| formula | space group | case | method | net μ_spin per cell [μB] | maximum local spin moment [μB] | maximum on-site orbital magnetic moment (absolute value) [μB] |
|---|---|---|---|---|---|---|
| Ca3VN3 | Cmcm | point defect Cd_V, site fraction 1/4 | PBEsol+SOC | 0.998 | 0.388 | 0.006 |